We ran LDA on wurtzite AlN with Be on 8.33% of the cation sites and Si on 8.33% of the cation sites (stress-free, one quasi-random Al40Be4Si4N48 cell) and found that its ε⊥^S (static, E ⊥ c) is 8.43 and its static dielectric constant along c at fixed strain is 10.08.
We ran HSE06 + transition-state theory with a kT/h prefactor on nitrogen vacancy near the Al2O3/Al0.25Ga0.75N(0001) interface (1.5 Å into the Al0.25Ga0.75N from interface 1, the Ga face, (0001), of Al0.25Ga0.75N against Al2O3, total charge +2, reaction: H in the N vacancy → the vacancy + H on a nearby anion) (remark: one path at one site in one model; the products have a lower arrangement; not checked against measurements) and found that its log10 of the reverse-reaction rate per second with zero-point vibrational energy correction, 125 °C is 2.8 and its log10 of the reverse-reaction rate per second with zero-point vibrational energy correction, 400 °C is 7.2.
When a La substitutional on Hf paired with an interstitial H atom (La(Hf)–H(i)) in monoclinic HfO2 (net spin 2 μB at charge +2 and 1 μB at charge +1) is calculated with HSE06 (remark: the same atoms are lower as another defect; from an extrapolated curve; such values missed their lab check), the Franck–Condon relaxation energy in charge state +2 after a vertical transition from charge state +1 is 1.05 eV and the Huang–Rhys factor S for relaxation in charge state +2 from the geometry of charge state +1 is 34.
When the gas-phase reaction WF6(NH2Me) → WF6 + MeNH2 is calculated with ωB97M(2)//PBE0-D3(BJ) (remark: this method missed its lab check), the bond dissociation enthalpy at 298 K is 63.5 kJ mol⁻¹.
When MoNiP2 [P63/mmc] (r2SCAN structure) is calculated with LAK + Boltzmann transport with a constant relaxation time (remark: the same calculation in r2SCAN missed its lab check on Hall coefficients for a constant mean free path; the mean Hall coefficient's sign depends on the scattering that is assumed), the normal Hall coefficient at 295 K (low field along a, negative for n-type conduction) is 6.32 ×10⁻¹⁰ m³/C, the ordinary Hall coefficient R0 in the low-field limit (T = 295 K, H ∥ c, negative for electrons) is -8.05 ×10⁻¹⁰ m³/C and the orientationally averaged weak-field ordinary Hall coefficient at 295 K is 1.53 ×10⁻¹⁰ m³/C.
We ran binary-encounter-Bethe (BEB) theory on Hartree-Fock orbitals with an ωB97M-V threshold on gaseous Zn(OH)(dmap) (name: (1-dimethylamino-2-propoxo)(hydroxo)zinc) (remark: not checked against measurements) and found that its Maxwell-averaged electron ionisation rate coefficient ⟨σv⟩ at Te = 2 eV is 3.4e-16 m³/s, its Maxwell-averaged electron ionisation rate coefficient ⟨σv⟩ at Te = 3 eV is 2.9e-15 m³/s, its Maxwell-averaged electron ionisation rate coefficient ⟨σv⟩ at Te = 5 eV is 2e-14 m³/s and its Maxwell-averaged electron ionisation rate coefficient ⟨σv⟩ at Te = 10 eV is 1.2e-13 m³/s.
When the reaction HfCl4 → HfCl4* (between the inhibitors) at a full inhibitor layer of ethanol (bound by EtOH → C2H5O* + ½ H2; 6.7 per nm²), less one molecule per cell, on clean (100)-oriented TiN surface (1.78 nm² cell) is calculated with optB88-vdW//r2SCAN+rVV10 (remark: not checked against measurements; the top may be a constrained point on the way into the layer), the ETS − E(separated reactants) is -0.45 eV and the activation barrier from the adsorbed state is 0.22 eV.
When 1-methoxy-2-methyl-2-propanol adsorbed on bare Cu(111) (coverage 1.14 per nm², intact) is calculated with rev-vdW-DF2, the shortest bond length between an O atom of the adsorbate and an Cu atom of the surface is 2.25 angstrom.
When Os [P63/mmc] is calculated with RPBE + Boltzmann transport, the phonon-limited electrical resistivity along a at 373 K is 11.6 micro-ohm cm, the phonon-limited electrical resistivity along c at 373 K is 7.86 micro-ohm cm and the directionally averaged electron-phonon resistivity at 373 K is 10.0 micro-ohm cm.
When a pair of neutral Kr and In atoms in vacuum (lowest electronic state found, classical scattering by the repulsive part of the potential, by centre-of-mass energy) is calculated with scalar-relativistic CCSD(T) (remark: not checked against measurements), the transport cross-section σtr at E = 100 eV is 5.11 Å², the transport cross-section σtr at E = 300 eV is 3.16 Å², the transport cross-section σtr at E = 1000 eV is 1.77 Å² and the transport cross-section σtr at E = 3000 eV is 0.921 Å².
We ran ωB97M-V//ωB97X-D3(BJ) on the gas-phase dissociation HfMeF3 → HfF3 + CH3 (remark: not checked against measurements) and found that its ΔE_diss(0 K) is 3.50 eV.
When a pair of neutral S and Os atoms in vacuum (lowest electronic state found, relative to the separate atoms) is calculated with scalar-relativistic Hartree-Fock (remark: not checked against measurements; lacks spin-orbit coupling, which matters here), the interaction energy at a separation of 1.6 Å is 6.218 eV, the interaction energy at a separation of 1.8 Å is 0.471 eV and the interaction energy at a separation of 2 Å is -1.307 eV.
When aniline adsorbed on bare AlN(10-10) (coverage 1.08 per nm², intact) is calculated with r2SCAN+rVV10, the E_def,surf is 0.22 eV, the adsorbate contribution to the deformation energy is 0.10 eV, the E_int between the deformed adsorbate and surface is -2.64 eV and the Ec^nl contribution to E_ads is -0.46 eV.
We ran BEEF-vdW on rescaled rev-vdW-DF2 geometries on Ru substituting for one Rh atom at a depth of 3.7 Å in Rh(100) (remark: the same calculation in rev-vdW-DF2 missed its lab check on pure metals) and found that its substitution energy of Ru for Rh relative to bulk Ru and bulk Rh is 0.07 eV.
We ran rev-vdW-DF2 on two-layer ZrSe2 with antiparallel alignment and atomic planes ordered AbC AcB from bottom to top (under a vertical pressure of 4 GPa, sites lettered from the bottom, anions in capitals) (remark: not checked against measurements) and found that its out-of-plane potential difference (top minus bottom, in vacuum) is 103.9 mV, its rigid-layer shear mode frequency is 22.4 cm⁻¹, its rigid-layer breathing mode frequency is 53.5 cm⁻¹ and its mean on-site electrostatic potential of the top layer with respect to that of the bottom layer is 82.6 mV.
When the band of the Si-N stretch of NH2 bonded to Si (mixed with the motion of the slab's own bonds; 2 modes per cell) at the reacting site before the step N-H* + SiMe3(NMe2) → N-SiMe2(NMe2)* + CH4 on β-Si3N4(0001) with 6.0 NH2 and 6.0 NH per nm² (1.5 nm² cell) is calculated with rev-vdW-DF2 (remark: such values missed their lab check in r2SCAN+rVV10), the intensity-weighted average harmonic wavenumber is 811 cm⁻¹.